Computed values

Task: estimate the r2SCAN molecular dynamics result for the recoil ejection of MgF from the surface of fluorinated MgO(111), with 13.1 bridging F per nm² (kick along the outward normal to the group MgF as a whole with ligands that it shared with its neighbours, which has 3 Mg-O, 2 Mg-F and 2 F-Mg bonds to the surface and whose Mg lies 0.96 Å below the highest atom, 0.91 nm² cell at 0 K, one trajectory after a recoil of 14.01 eV).
Answer: rise in potential energy 6.94 fs into the simulation 1.46 eV, rise in potential energy 14.3 fs into the simulation 2.97 eV, rise in potential energy 21.82 fs into the simulation 3.71 eV, rise in potential energy 29.54 fs into the simulation 4.73 eV, rise in potential energy 37.98 fs into the simulation 5.68 eV and rise in potential energy 47.43 fs into the simulation 6.67 eV

Q: What does r2SCAN molecular dynamics give for one impact of a neutral 14.3 eV Xe atom on clean (111) surface of platinum (45° off-normal incidence, aimed along a line 1.34 Å from one top-layer Pt atom and 1.03 Å from another, substrate temperature 0 K, depths relative to the highest substrate atom, negative above it) (remark: one trajectory, not a mean)?
A: The rise in potential energy 296.4 fs into the simulation is 3.07 eV.

Q: What does r2SCAN molecular dynamics give for one impact of a neutral 15 eV He atom on clean (100) surface of tungsten (incident at 90° to the surface plane, undeflected path 0.93 and 1.44 Å from W atoms at the top and 1.5 Å below it, respectively, target temperature 0 K, depth increasing inward from the highest host atom) (remark: one trajectory, not a mean)?
A: The rise in potential energy 101.9 fs into the simulation is 1.23 eV.

Q: What does r2SCAN molecular dynamics give for the recoil ejection of SiCl from the surface of initially clean asymmetric-dimer Si(100)-p(2×2) with Cl added to a coverage of 5.1 × 10¹⁴ atoms/cm² (single 9.406 eV recoil event, entire SiCl fragment knocked perpendicularly away from the surface, initially held by 3 Si–Si bonds with its Si atom 1.94 Å lower than the highest atom, lateral cell area 1.18 nm², 0 K)?
A: The rise in potential energy 9.77 fs into the simulation is 0.94 eV, the rise in potential energy 20.33 fs into the simulation is 2.75 eV, the rise in potential energy 34.08 fs into the simulation is 4.71 eV, the rise in potential energy 48.19 fs into the simulation is 5.68 eV, the rise in potential energy 69.14 fs into the simulation is 6.35 eV and the rise in potential energy 91.56 fs into the simulation is 6.48 eV.

Task: estimate the r2SCAN molecular dynamics result for one impact of a neutral 15 eV Ar atom on clean (111) surface of copper (incidence along the surface normal, impact parameters of 0.71 Å and 1.90 Å with respect to two first-layer Cu atoms, surface temperature 0 K, depth counted downward from the top host atom) (remark: one trajectory, not a mean).
Answer: rise in potential energy 1.3 fs into the simulation -0.03 eV, rise in potential energy 8.9 fs into the simulation -0.02 eV, rise in potential energy 16.6 fs into the simulation 0.18 eV, rise in potential energy 24.4 fs into the simulation 1.28 eV, rise in potential energy 33.1 fs into the simulation 7.49 eV and rise in potential energy 35.2 fs into the simulation 8.93 eV

Task: estimate the r2SCAN molecular dynamics result for the recoil ejection of OH from the surface of Si0.5Ge0.5(100), with OH on each dimer's Si and H on its Ge, on alternate sides of the row (kick along the outward normal to the group OH as a whole, which has 1 O-Si bond to the surface and whose O lies 0.57 Å below the highest atom, 1.22 nm² cell at 0 K, one trajectory after a recoil of 5.792 eV).
Answer: rise in potential energy 6.97 fs into the simulation 1.51 eV, rise in potential energy 15.38 fs into the simulation 2.95 eV, rise in potential energy 25.88 fs into the simulation 4.03 eV, rise in potential energy 40.88 fs into the simulation 4.77 eV and rise in potential energy 58.88 fs into the simulation 5.06 eV

Task: estimate the r2SCAN molecular dynamics result for one impact of a neutral 25 eV Ar atom on amorphous SiO2 with 4.1 Si-CH3 per nm² (incident along the normal, aimed at a point 0.1 Å from the highest Si atom, on a line that passes 1.28 Å from H 1.7 Å above the top and 1.40 Å from C 0.8 Å above the top, slab at 0 K, depths below the host's highest atom, negative above it) (remark: the total energy wasn't well conserved; one trajectory, not a mean; a learned potential made the glass).
Answer: rise in potential energy 171.3 fs into the simulation 11.74 eV and rise in potential energy 211.5 fs into the simulation 10.84 eV

Task: estimate the r2SCAN molecular dynamics result for one impact of a neutral 5 eV Ar atom on graphite(0001) slab (45° off-normal incidence, aimed along a line 2.00 Å from one top-layer C atom and 1.01 Å from another, substrate temperature 0 K, depths relative to the highest substrate atom, negative above it) (remark: the total energy wasn't well conserved; one trajectory, not a mean).
Answer: rise in potential energy 1.3 fs into the simulation -0.03 eV, rise in potential energy 15.6 fs into the simulation 0.05 eV, rise in potential energy 28.6 fs into the simulation 0.42 eV, rise in potential energy 44.2 fs into the simulation 1.48 eV, rise in potential energy 52 fs into the simulation 1.91 eV and rise in potential energy 62.4 fs into the simulation 1.76 eV

Task: estimate the r2SCAN molecular dynamics result for the recoil ejection of C from the surface of clean TaC(100) surface (T = 0 K, cell area A = 0.79 nm², E$_{recoil}$ = 9.255 eV, outward and ⊥ surface, outermost C bound to 5 substrate Ta atoms, single trajectory).
Answer: rise in potential energy 4.48 fs into the simulation 0.79 eV, rise in potential energy 9.33 fs into the simulation 2.65 eV, rise in potential energy 13.99 fs into the simulation 4.47 eV, rise in potential energy 20.88 fs into the simulation 6.27 eV, rise in potential energy 29.58 fs into the simulation 7.22 eV and rise in potential energy 38.38 fs into the simulation 7.71 eV

Task: estimate the r2SCAN molecular dynamics result for the recoil ejection of O from the surface of initially bare TiN(100), then modified (N replaced by O: 2.8 per nm²) (kick along the outward normal to the O atom, which has 5 O-Ti bonds to the surface and lies 0.14 Å below the highest atom, 0.71 nm² cell at 0 K, one trajectory after a recoil of 9.485 eV).
Answer: rise in potential energy 5.09 fs into the simulation 0.53 eV, rise in potential energy 10.43 fs into the simulation 1.72 eV, rise in potential energy 15.27 fs into the simulation 3.04 eV, rise in potential energy 21.95 fs into the simulation 4.79 eV, rise in potential energy 30.11 fs into the simulation 6.27 eV and rise in potential energy 38.32 fs into the simulation 7.19 eV

Task: estimate the r2SCAN molecular dynamics result for one impact of a neutral 25 eV Cl atom on uncovered ($\bar{1}$11) face of HfO$_2$ in the monoclinic phase (incident at 90° to the surface plane, undeflected path 0.80 Å from O and 1.59 Å from Hf, respectively 1.2 and 1.2 Å beneath the highest host atom, depth positive below that atom, target temperature 0 K) (remark: one trajectory, not a mean).
Answer: rise in potential energy 31.2 fs into the simulation 12.62 eV, rise in potential energy 40.4 fs into the simulation 8.19 eV, rise in potential energy 90.2 fs into the simulation 13.35 eV, rise in potential energy 116.6 fs into the simulation 14.00 eV, rise in potential energy 140.2 fs into the simulation 12.83 eV and rise in potential energy 203.8 fs into the simulation 11.97 eV

Task: estimate the r2SCAN molecular dynamics result for one impact of a neutral 25 eV Ar atom on amorphous Si$_3$N$_4$ bearing fluorine and NH in a rearranged geometry (incident along the normal, aimed at a point 0.1 Å from the highest Si atom, on a line that passes 0.69 Å from F 0.6 Å above the top and 0.10 Å from Si 0.8 Å below the top, slab at 0 K, depths below the host's highest atom, negative above it) (remark: one trajectory, not a mean; a learned potential made the glass).
Answer: rise in potential energy 290.2 fs into the simulation 10.71 eV